Calculated properties

| compound | case | method | remark | net GPC (Pt, 200 °C) [atoms/nm²] | net GPC (Si, 200 °C) [atoms/nm²] | net GPC (Pt, 300 °C) [atoms/nm²] | net GPC (Si, 300 °C) [atoms/nm²] |
|---|---|---|---|---|---|---|---|
| thermal ALD of PtSi on Si-terminated PtSi(011) (axes b < a < c) from PtF6, then SiH2I2 | doses: 10 Pa for 2 s then 100 Pa for 10 s, with 5 s purges | a mean-field microkinetic model on rev-vdW-DF2 (worse than guessing on published processes) | this model missed its lab check; saturation is unsure, as dense layers rebuild the surface; no growth of PtSi; that may be false, as this functional puts deposition too far uphill | 0.00 | 0.00 | 0.00 | 0.00 |